reaction Cu(CH<sub>3</sub>C(CH<sub>2</sub>)CH<sub>3</sub>)* → Cu* + CH<sub>3</sub>C(CH<sub>2</sub>)CH<sub>3</sub>* on Al-terminated θ-CuAl<sub>2</sub>(001)
functional: optB88-vdW//rev-vdW-DF2
remark: this method puts whole depositions too far uphill; the surface itself rearranges
reaction energy with each species adsorbed separately: -0.06 eV

the reaction CH3C* → CH3* + C* on Al-terminated Al3Ta(110)
functional: RPBE//rev-vdW-DF2
remark: not checked against measurements
reaction energy with each species adsorbed separately: 0.80 eV

the reaction MoNI3* → MoNI2* + I* on Mo/N-terminated β-Mo2N(001)
functional: RPBE//rev-vdW-DF2
remark: this method puts whole depositions too far uphill; the program warned about an electronic state
reaction energy with each species adsorbed separately: -0.42 eV

elementary step SiBr<sub>2</sub>CH<sub>3</sub>* + * → SiBrCH<sub>3</sub>* + Br* on TaSi<sub>2</sub>(10-12) with Si termination
functional: rev-vdW-DF2
remark: not checked against measurements
reaction energy with each species adsorbed separately: -0.35 eV

bond cleavage in CH<sub>3</sub>NH<sub>2</sub>* yielding CH<sub>2</sub>NH<sub>2</sub>* + H* on ε-TaN(10-11) terminated by N atoms
functional: optB88-vdW//rev-vdW-DF2
remark: not checked against measurements
reaction energy with each species adsorbed separately: -0.68 eV

α-cristobalite SiO<sub>2</sub>(101) with a surface Si-H density of 4.9 nm⁻², reaction Ru(tmm)(CO)3 → Ru(tmm)(CO)2* + CO (Ru(tmm)(CO)3 = tricarbonyl(trimethylenemethane)ruthenium), lateral cell area: 1.63 nm²
functional: ωB97M-V//r²SCAN+rVV10
remark: not checked against measurements
overall energy change of reaction from isolated reactants to isolated products: 0.94 eV

the reaction Ti(N(CH3)2)2Cl2* + Al* → Ti(N(CH3)2)2Cl* + AlCl* on Al-terminated Al3Ti(110)
functional: rev-vdW-DF2
remark: this method puts whole depositions too far uphill
reaction energy with each species adsorbed separately: -0.13 eV

the reaction C2H5* → C2H4* + H* on Co/Si-terminated CoSi2(110)
functional: optB88-vdW//rev-vdW-DF2
remark: not checked against measurements
reaction energy with each species adsorbed separately: -0.09 eV

otherwise H-passivated Si(001)-2×1 surface with Ge as the topmost atomic layer, reaction Cl* + H* → HCl(g) (recombinative desorption; both atoms leave one Ge atom) with both atoms from the first of two neighbouring top atoms that aren't dimerised (GeH-Cl and GeH-H), 2.36 nm² slab cell
functional: r²SCAN+rVV10
remark: not checked against measurements
reaction energy to the separated products: 1.47 eV
reaction energy to the adsorbed products, before desorption: 1.25 eV
energy required to desorb the gaseous product: 0.22 eV

O-transfer step from adsorbed OBO to the Ru(0001) surface, OBO* → BO* + O*
functional: r²SCAN+rVV10//rev-vdW-DF2
remark: not checked against measurements
reaction energy with each species adsorbed separately: 0.00 eV

hydroxylated MgO(111) bearing 13.1 bridging OH groups per nm², reaction OH* + MeSO3H → O3SMe* + H2O (surface group's replacement), 0.91 nm² slab cell
functional: RPBE//r²SCAN+rVV10
remark: not checked against measurements
reaction energy after desorption of the gaseous product, relative to the separated reactants: -0.45 eV
energy change from separated reactants to products still adsorbed on the surface: -0.66 eV
energy required to desorb the gaseous product: 0.21 eV

amorphous GeS2, reaction Ge-S + HF → Ge-F + H-S of one molecule with one Ge-S bond, mean over 3 typical bonds
functional: r²SCAN on r²SCAN+rVV10 geometries
remark: the same calculation in r2SCAN+rVV10 missed its lab check on reaction energies; a learned potential made the glass
net reaction energy E<sub>rxn</sub> (reference: molecule in vacuum and empty glass matrix, negative values favorable): 0.07 eV

reaction Ir(EtCp)(CO)2* + O* → Ir(EtCp)(CO)* + CO2* on Ir(111)
functional: rev-vdW-DF2
remark: this method puts whole depositions too far uphill
reaction energy with each species adsorbed separately: 0.23 eV

otherwise clean (10-10)-oriented AlN surface, reaction H* + H* → H2(g) (recombinative desorption) at two top atoms that surface each other across a trough (Al-H and N-H), 1.23 nm² slab cell
functional: r²SCAN+rVV10
remark: not checked against measurements
reaction energy to the separated products: 1.38 eV
reaction energy to the adsorbed products, before desorption: 1.10 eV
energy required to desorb the gaseous product: 0.28 eV

surface reaction SiF* + H* → HF* + Si* on the Si-terminated tetragonal MoSi<sub>2</sub>(112) surface
functional: optB88-vdW//rev-vdW-DF2
remark: not checked against measurements; the surface itself rearranges
reaction energy with each species adsorbed separately: 1.41 eV

H-transfer step from adsorbed CH<sub>3</sub>OH to the Pt(111) surface, CH<sub>3</sub>OH* → CH<sub>2</sub>OH* + H*
functional: r²SCAN+rVV10//rev-vdW-DF2
remark: not checked against measurements
reaction energy with each species adsorbed separately: -0.37 eV